Formula  Space group  Functional  Mean electron effective mass [m_e]
C16H11MnN4O3  P-1, #2  r2SCAN+rVV10  12.00
Be1 Cl6 Pb1 Tl2  R3, #146  r2SCAN+rVV10  1.90
O3 Ti1 Zn1  R-3c, #167  r²SCAN  1.30
Rb3PrTb2S6  C2/m  r2SCAN+rVV10  0.55
Cl1 F5 N1 Re1  P21/m, #11  r2SCAN+rVV10  42.00
P5 Rb1  Pmc21, #26  r2SCAN+rVV10  0.99
Rb3LaSb2O8  P-3m1  r²SCAN  0.57
Br5 Li1 Na2 Zn1  Cmc21, #36  r2SCAN+rVV10  0.37